Q: What does r²SCAN+rVV10 give for calcium scandate (CaSc₂O₄) (Pnma, No. 62)?
A: The calculated density is 3.96 g/cm^3, the decomposition energy (negative if stable) is -24 meV per atom and the cohesive energy (E_coh) is 6.90 eV/atom.
In the lab, CaSc2O4 (Pnma) shows a density of 3.89 g/cm³.